1. SiMe3(OMe) adsorbed on α-cristobalite SiO2(101) with 4.9 single silanols per nm², coverage 0.61 per nm², intact: CCSD(T)-corrected RPA+rSE//r²SCAN+rVV10 (remark: not checked against measurements) energy of adsorption, negative when adsorption is favorable -0.74 eV
2. HF adsorbed on Mo(321): RPBE//rev-vdW-DF2 (remark: the same calculation in rev-vdW-DF2 missed its lab check) E<sub>ad</sub> (negative = bound) -0.27 eV
3. AlMe3 adsorbed on hydroxylated α-Al2O3(0001), with 15.3 bridging OH per nm², molecular adsorbate, areal density 0.73 nm⁻²: HSE06-D3//r²SCAN+rVV10 (remark: not checked against measurements; counts from the monomer, though the vapour can be largely dimers) energy of adsorption, negative when adsorption is favorable -1.78 eV
4. H2 adsorbed on Ru(0001) precovered with 1.3 dmbd per nm², 1.59 nm² cell, dmbd: 2,3-dimethylbutadiene: RPBE//rev-vdW-DF2 (remark: the same calculation in rev-vdW-DF2 missed its lab check on clean surfaces) E<sub>ad</sub> (negative = bound) -0.21 eV
5. HCl adsorbed on a bare anatase TiO<sub>2</sub>(101) slab, molecular adsorbate, areal density 0.86 nm⁻²: RPA@PBEsol//r²SCAN+rVV10 (remark: not checked against measurements) energy of adsorption, negative when adsorption is favorable -0.40 eV
6. H<sub>2</sub> adsorbed on the (111) face of iridium with an existing adlayer of 1.2 EtCp/nm², periodic surface cell of 1.61 square nanometres: RPBE//rev-vdW-DF2 (remark: the same calculation in rev-vdW-DF2 missed its lab check on clean surfaces) E<sub>ad</sub> (negative = bound) 0.01 eV
7. CH<sub>3</sub>Cl surface species on C54-TiSi<sub>2</sub>(131) with Si and Ti in the outermost layer (axis lengths a < b < c): RPBE//rev-vdW-DF2 (remark: the same calculation in rev-vdW-DF2 missed its lab check) E<sub>ad</sub> (negative = bound) -0.36 eV, ΔE<sub>f</sub> (vs. CH<sub>4</sub>(g), HCl(g), H<sub>2</sub>(g)) 0.57 eV
8. MoOBr<sub>2</sub>/t-MoSi<sub>2</sub>(112) (Si-terminated): rev-vdW-DF2 (remark: this method missed its lab check; some starts fell apart, so it may be short-lived) E<sub>ad</sub> (negative = bound) -4.28 eV, formation energy (reference phases: Mo(s), HBr(g), H<sub>2</sub>O(g), H<sub>2</sub>(g)) -3.35 eV